DFT results

With hybrid DFT (HSE06), we obtain for Cd$_{3}$S$_{5}$Se$_{3}$Zn$_{5}$ [Pm, No. 6] a theoretical largest gap near E$_{F}$ of 2.118 eV and a theoretical highest occupied to lowest unoccupied eigenvalue gap of 2.118 eV.
With DFT (r2SCAN), we obtain for the (1 1 0) face of AlCoIrMn [F$\bar{4}$3m, No. 216] (6.2 Å film) a density of states within about 0.2 eV of the Fermi energy of 0.667 states/eV per atom, a spin polarisation in the vicinity of the Fermi level of -4.22 % and a largest local magnetic moment (spin contribution) of 3.870 μB.
With DFT (PBEsol), we obtain for La5TlSe2S2 [Cm] a cell volume per atom of 27.4 Å^3/atom.
With DFT (PBEsol), we obtain for a (110) surface slab of AlCuPt (about 8 Å thick, with Ag for the outermost Cu) a mean nearest-neighbour distance of 2.501 Å, a vertical distance between the top and bottom atoms of 7.528 Å and a distance from a substituted site to the nearest host atom in the film of 2.673 Å.
With DFT (r2SCAN), we obtain for the (1 1 0) face of AgAu$_{2}$InMg$_{2}$Y$_{3}$ [Amm2, No. 38] (3.8 Å film) a mean nearest-neighbour distance of 2.799 Å, a vertical distance between the film's topmost and bottommost nuclei of 3.485 Å and a shortest interatomic distance d$_{min}$ of 2.672 Å.
With DFT (r2SCAN), we obtain for a neutral Fe-on-Ga antisite (next to 4 Fe, 9 Ga and 1 Sc) in ScFe5Ga7 [Imm2] (26-atom cell, from the pure elements) a defect formation enthalpy ΔH$_{f}$ of 0.58 eV.
Calculations on NiTaTe$_{2}$ [Pmna, No. 53] with SOGGA yield a density of states within about 0.4 eV of the Fermi energy of 0.478 states/eV per atom.
With SCAN, we obtain for silver thiogallate (AgGaS$_{2}$) [I4/mcm, No. 140] an onset of the high-absorption region (α ≥ 10/μm) of 2.781 eV, a reflectance (589 nm) of 24.31 %, a RI at 193 nm of 2.229 and an imaginary refractive index (193 nm) of 1.759. When AgGaS2 (chalcopyrite, I-42d) is measured, the refractive index is 2.4.
With hybrid DFT (HSE06), we obtain for the (0 1 0) face of Ba$_{3}$Cu$_{2}$O$_{5}$ [Immm, No. 71] (4.0 Å film) a VBM depth below vacuum of 3.37 eV.
With rVV10, we obtain for Mo substituting for Hf in HfTe [P4/nmm] (1 in 16) a density of states within about 0.4 eV of the Fermi energy of 0.609 states/eV per atom.
Calculations on an ultrathin sheet of Hf$_{3}$S$_{4}$Se$_{6}$Zr$_{2}$ [Cm, No. 8] (2 layers) with HSE06+D3 yield a mean nearest-neighbour distance of 2.595 Å, a vertical distance between the top and bottom atoms of 9.481 Å and an average interlayer distance d of 6.268 Å.
Calculations on Hf4RhPd [Cmmm] with DFT (r2SCAN) yield a cell volume per atom of 18.9 Å^3/atom.
With r2SCAN+SOC, we obtain for the (0001) face of In$_{7}$Mg$_{2}$ [P$\bar{3}$1m, No. 162] (21.9 Å film) (remark: doubtful: the k-mesh, or the interpolation on it, may be too coarse) a density of states within about 0.2 eV of the Fermi energy of 0.332 states/eV per atom.
Calculations on the (1 1 0) face of FeGaHfIr [F$\bar{4}$3m, No. 216] (4.3 Å film) with DFT (PBEsol) yield an electron work function of 4.14 eV.
With DFT (r2SCAN), we obtain for Au$_{8}$GeSb$_{4}$SiSn$_{2}$ [C2/m, No. 12] a density of states within about 0.4 eV of the Fermi energy of 0.404 states/eV per atom and a frequency of the highest optical mode at Γ in the computed cell of 201.2 cm⁻¹.
With DFT (r2SCAN), we obtain for the (0 1 0) face of BeHg$_{4}$Te$_{5}$ [Cm, No. 8] (4.5 Å film) an electron affinity (EA) of 3.57 eV.
With DFT (PBEsol), we obtain for the (11$\bar{2}$0) face of As$_{2}$Sn$_{2}$Sr [R$\bar{3}$m, No. 166] (6.3 Å film) an electron affinity (EA) of 3.17 eV.
With hybrid DFT (HSE06), we obtain for the (1 0 0) face of Al$_{5}$Mn$_{2}$Sc [I4/mmm, No. 139] (9.8 Å film) a theoretical E$_{gap}$ of 0.00 eV.
Calculations on the (1 1 0) face of AlY$_{2}$Zn [P4/mmm, No. 123] (10.0 Å film) with HSE12+SOC yield a density of states within about 0.2 eV of the Fermi energy of 0.590 states/eV per atom.
With r2SCAN+D3(BJ), we obtain for Ba substituting for K (next to 6 Cl) in K5AuCl4 [C2/m] (1 in 25) (remark: doubtful) a total spin moment per cell of 0.498 μB and a largest local magnetic moment (spin contribution) of 0.018 μB.
With DFT (r2SCAN), we obtain for Sc2CrH6 [Fm-3m] a cell volume per atom of 7.8 Å^3/atom.
With r2SCAN+D3(BJ), we obtain for neutral Cu in an interstitial position ($\mathrm{Cu_{i}}$) in paraelectric antimony sulfide iodide [Pnma, No. 62] (24-atom cell, from the pure elements) a defect formation enthalpy ΔH$_{f}$ of 1.34 eV.
With r2SCAN+SOC, we obtain for a neutral Te vacancy (site 1 of 6) in HfZrTiTe6 [P3m1] (36-atom cell, from the pure elements) (remark: doubtful: it includes the strain energy of another functional's geometry) a defect formation enthalpy ΔH$_{f}$ of 3.03 eV.
Calculations on Br$_{6}$Rb$_{2}$Re [Fm$\bar{3}$m, No. 225] with hybrid DFT (HSE06) (remark: not the ground state) yield a largest local magnetic moment (spin contribution) of 2.004 μB.
Calculations on the (001) surface of Ca5Pd2 [C2/c] (3.8 Å film) with DFT (PBEsol) yield an electron work function of 2.72 eV.
With DFT (PBEsol), we obtain for the (1 0 1) face of TiY$_{8}$ [I4/mmm, No. 139] (8.8 Å film) an electron work function of 2.93 eV.
Calculations on Ga$_{2}$Se$_{3}$TeZn [C2, No. 5] with DFT (LDA) yield a hole effective mass (harmonic mean over directions) of 0.239 mₑ.
Calculations on SrCa2Ni9 [R-3m] with SevenNet-l3i5 (machine-learned potential) yield a cell volume per atom of 14.9 Å^3/atom.
With DFT (r2SCAN), we obtain for AgGaOS [P21/c] (remark: doubtful: it includes the strain energy of another functional's geometry) an E$_{f}$ of -1.02 eV per atom.
With DFT (r2SCAN), we obtain for the (001) surface of Li2Cu2TiS4 [I-42m] (16.8 Å film) a surface energy per unit area of 0.44 J m-2.
Calculations on HfN$_{8}$Ti$_{5}$Zr$_{2}$ [R3m, No. 160] with DFT (PBEsol) yield a density of states within about 0.4 eV of the Fermi energy of 0.387 states/eV per atom.
With hybrid DFT (HSE06), we obtain for the (11$\bar{2}$0) face of InScSe$_{2}$ [R$\bar{3}$m, No. 166] (3.9 Å film) a mean nearest-neighbour distance of 2.709 Å, a vertical distance between the film's topmost and bottommost nuclei of 2.166 Å and a shortest interatomic distance d$_{min}$ of 2.572 Å.